With RPBE//rev-vdW-DF2, we obtain for Mo(C2H5)F4* + H* → MoF4* + C2H6* on Mo(110) an activation energy E_a (reference: reactants adsorbed separately) of 1.11 eV.
With optB88-vdW//rev-vdW-DF2, we obtain for NH3* + O* → NH2* + OH* on Ru(10-11) (remark: the same calculation in rev-vdW-DF2 missed its lab check) an activation energy E_a (reference: reactants adsorbed separately) of 0.94 eV.